DFT results

Q: What does r2SCAN meta-GGA give for Ti₅Si in R32?
A: The bulk elastic modulus is 129 GPa.

Task: estimate the r2SCAN meta-GGA result for V4Au2C2N in P-3m1.
Answer: bulk elastic modulus 214 GPa

Q: What does r2SCAN meta-GGA give for SnNb₂O₆ (tin niobate) in C2/c?
A: The bulk elastic modulus is 112 GPa.

Task: estimate the r2SCAN meta-GGA result for Mg₂₆O₂₅ in P4/mmm.
Answer: bulk elastic modulus 155 GPa

Task: estimate the r2SCAN meta-GGA result for Zn₁₃AlO₁₄ in P3.
Answer: bulk elastic modulus 147 GPa

Task: estimate the r2SCAN meta-GGA result for LiCdZnGaO4 in Pc.
Answer: bulk elastic modulus 105 GPa

Task: estimate the r2SCAN meta-GGA result for Nd₂Ir₂O₇ (neodymium iridate) in R3̄.
Answer: bulk elastic modulus 162 GPa

Q: What does r2SCAN+rVV10 give for TlNb₃O₆ in R3̄?
A: The bulk elastic modulus is 89 GPa.